Computed values

## breaking of the Si-N bond by NH2O⁻(aq) in SiN_x modeled as the cluster Si(OH)3-NH2, associative pathway, 3 additional explicit waters, etchant concentration 1 mol/L
ωB97M-V/C-PCM//B3LYP-D4 results
remark: this method missed its lab check; the change with temperature is unreliable; ωB97M-V's Si-N barriers are far below those from measured etch rates
log10 of the reaction rate per bond in 1/s from the Eyring equation at 80 °C with 1 M etchant: 6.5

## IrBaP [No. 198], after r2SCAN structural relaxation
r2SCAN + SOC results
Sharvin conductance per unit area through the (001) plane: 0.177 ×10¹⁵ S/m²
Sharvin conductance per unit area through the (110) plane: 0.182 ×10¹⁵ S/m²
Sharvin conductance per unit area through the (111) plane: 0.189 ×10¹⁵ S/m²

## BCl3(AsH3) → BCl2(AsH3) + Cl (gas phase)
PBE0-D3(BJ)//ωB97X-D3(BJ) results
remark: not checked against measurements
bond strength (BDE, 0 K): 4.51 eV

## amorphous Ga-Zn oxide (Ga:Zn = 1:1), Ga atom (bonded to 4 O at 1.78 to 1.85 Å), defect-free, quenched sample 1
r2SCAN with semicore states results
remark: such values missed their lab check; a learned potential made the glass
⁷¹Ga NMR quadrupolar coupling parameter C_Q: -17.1 MHz

## Ta(N(CH3)2)(NH) adsorbed on N-terminated ε-TaN(10-11)
RPBE//rev-vdW-DF2 results
remark: the same calculation in rev-vdW-DF2 missed its lab check
ΔE_form (ref. Ta(s), CH4(g), NH3(g), H2(g)): 1.02 eV

## Langmuir–Hinshelwood step NH* + O* → OH* + N* on Al/Ni-terminated NiAl(110)
RPBE//rev-vdW-DF2 results
remark: not checked against measurements
reaction energy E_rxn, non-interacting separate adsorbates: 0.85 eV

## wurtzite AlN with La on 8.33% of the cation sites, (0001) film at -2% biaxial strain, one quasi-random Al44La4N48 cell
r2SCAN+rVV10 results
average Bader charge of Al: 2.49 e
average Bader charge of La: 1.79 e
average Bader charge of N: -2.44 e

## amorphous In-Zn oxide (In:Zn = 1:1), O atom (bonded to 2 In and 2 Zn; 3.75 Å from the defect) at an O vacancy holding two H (charge +2; as one H on metal and a hydroxyl; the missing O was bonded to 4 In; nearest metals In at 1.9 Å, In at 2.2 Å, In at 2.3 Å, In at 2.3 Å and Zn at 3.5 Å)
HSE06 on r2SCAN geometries results
remark: such values missed their lab check; a learned potential made the glass
NQCC C_Q for ¹⁷O: 3.68 MHz

## pair of neutral Cr and Ni atoms in vacuum, lowest-lying state found, measured from the free-atom dissociation limit
scalar-relativistic r2SCAN results
remark: not checked against measurements
energy relative to the separated atoms at R = 1.2 Å: 22.09 eV
energy relative to the separated atoms at R = 1.3 Å: 12.69 eV
energy relative to the separated atoms at R = 1.4 Å: 7.069 eV
energy relative to the separated atoms at R = 1.5 Å: 3.691 eV
energy relative to the separated atoms at R = 1.6 Å: 1.669 eV
energy relative to the separated atoms at R = 1.8 Å: -0.249 eV

## low-density amorphous InGaZnO4 (5.53 g/cm³), Zn atom (bonded to 4 O; 3.00 Å from the defect) at an O vacancy (charge +2; the missing O was bonded to 3 In and 1 Ga; nearest metals In at 1.7 Å, Ga at 2.5 Å, In at 2.5 Å, In at 2.6 Å and Zn at 3.0 Å)
r2SCAN results
remark: such values missed their lab check; a learned potential made the glass; includes a lasting rearrangement of the glass
⁶⁷Zn quadrupolar coupling constant C_Q: -19.0 MHz
quadrupolar asymmetry: 0.82

## amorphous Al2O3 with 7.2 OH per nm², Cl atom (bonded to B; accepting an H bond from O; one of 3 alike) of intact adsorbed BCl3, coverage 0.90 per nm²
r2SCAN ΔSCF on r2SCAN+rVV10 geometries results
remark: its lab check passed, but had no case like this; one small patch, and a learned potential made the glass; the surface is metastable, as it has a lower form; a bond of the surface opens
BE(Cl 2p3/2) relative to E_vac of the surface prior to adsorption (single-line experimental calibration): 204.19 eV

## atomic N adsorbed on Si-terminated tetragonal MoSi2(112)
rev-vdW-DF2 results
remark: the surface itself rearranges
nearest surface Si distance from adsorbate N: 1.71 Å
nearest surface Mo distance from adsorbate N: 2.23 Å

## an isolated pair of neutral Ga and Ru atoms, lowest electronic state found
scalar-relativistic r2SCAN results
splitting between the two lowest-energy electron configurations found (R = 0.45 Å): 0.41 eV
splitting between the two lowest-energy electron configurations found (R = 1.4 Å): 0.25 eV
splitting between the two lowest-energy electron configurations found (R = 1.5 Å): 0.40 eV
splitting between the two lowest-energy electron configurations found (R = 1.6 Å): 0.47 eV
splitting between the two lowest-energy electron configurations found (R = 1.8 Å): 0.29 eV
splitting between the two lowest-energy electron configurations found (R = 2 Å): 0.08 eV

## one Cu atom on unsupported 1H-MoS2 monolayer at 4% biaxial tensile strain with a closest pair of S vacancies split between the two faces, at its adsorption site
r2SCAN+rVV10 results
remark: this method missed its lab check
absolute out-of-plane displacement from the sheet mid-plane: 1.80 Å

## monoclinic hafnia [No. 14], interstitial molybdenum atom, net magnetization 2 μB (q = +4), 1 μB (q = +3)
r2SCAN results
remark: the spin is unsure; an unsure charge correction
generalised configuration coordinate offset ΔQ between the +4 and +3 charge states: 1.87 amu^½ Å
max. atomic displacement, +4/+3: 0.08 Å

## surface reaction SiHBr(ads) → SiBr(ads) + H(ads) on C49-TiSi2(021) with Si termination (lattice parameters a < c < b)
harmonic transition-state theory on RPBE//rev-vdW-DF2 results
log10 kf(200 °C) in s⁻¹: 10.6
log10 kf(300 °C) in s⁻¹: 11.1
log10 kf(400 °C) in s⁻¹: 11.4
log10 of the backward rate constant in site⁻¹ s⁻¹ at 300 °C and unit coverages: 6.9